DFT results

PBE gives a (11-20) film of AsP (about 9 Å thick, with Sb for the outermost As) (remark: doubtful: the cells may differ in a second way, such as a distortion that only some of them made, so their differences needn't come from the stated change) a DOS within ~0.2 eV of E_F of 0.140 states/eV per atom. rev-vdW-DF2 gives the V_Se[0] defect in WSSe (No. 187) (24-atom host supercell, chemical potentials taken from the elemental phases) a ΔE_f of 2.72 eV. PBE0@PBE gives a two-dimensional (2D) nanosheet of HfSnO₃ an ionisation energy of 6.57 eV. SevenNet-l3i5 (machine-learned potential) predicts that Ni5CuAl6 (Cmmm) has a formation energy of -0.61 eV atom⁻¹. PBE gives ordered SnSe₁.₅S₀.₅ (No. 166) a formation energy of -0.34 eV atom⁻¹. HSE06@PBE predicts that the (001) facet of rubidium fluoride (No. 225) (slab thickness = 5.5 Å) has an ionisation energy of 7.33 eV. HSE03 predicts that zinc metasilicate (No. 12) has a calculated band gap E_g of 4.30 eV. SevenNet-0 (machine-learned potential) predicts that the (11-20) surface of MgZnSSe (P3m1) (6.0 Å film) has a γ_surf of 0.45 J/m^2. r²SCAN+rVV10 predicts that the Sc_Nb defect in MoNbSe₃Te (No. 156) (substituted fraction x = 1/4) (remark: doubtful: the average over energy may be far from the value at the Fermi level itself, and can even change the other way) has a DOS within ~0.4 eV of E_F of 0.304 states/eV per atom. optB88-vdW predicts that HfTi3O8 (I-42m) has a formation energy of -3.48 eV atom⁻¹. Experimentally, undoped WO3 (γ, monoclinic I) has a band gap of 2.6 eV (298 K). r2SCAN gives the Ta_W defect in tungstia (No. 63) (doped with 25% tantalum and biaxially strained by +2.4% in the (010) plane) a calculated largest E_g near the Fermi energy of 1.827 eV and a calculated energy separation between the highest filled and lowest empty states of 0.000 eV. PBE gives the (100) surface of MgZnF4 (Cmmm) (10.1 Å film) an ionisation energy of 8.74 eV. r2SCAN predicts that the (010) facet of GaIn₄As₂Sb₃ (No. 8) (slab thickness = 4.4 Å) has a mean nearest-neighbor separation of 2.610 Å, an extent of the slab's atomic coordinates along the surface normal of 3.449 Å and a minimum nearest-neighbour distance of 2.394 Å. PBEsol gives the (010) facet of AlGa₃InAs₅ (No. 44) (slab thickness = 8.1 Å) a γ_surf of 0.67 J/m^2. PBEsol gives a (110) film of MnCoPtNi (about 8 Å thick (on the ordered crystal's own axes)) an electron work function of 5.03 eV. PBEsol0 predicts that the S_As defect (site 3 of 5) in ordered AlP₀.₃₇₅As₀.₆₂₅ (No. 8) (substituted fraction x = 1/10) (remark: doubtful) has a cell spin magnetic moment of 0.000 Bohr magnetons and a largest atomic spin magnetic moment of 0.000 Bohr magnetons.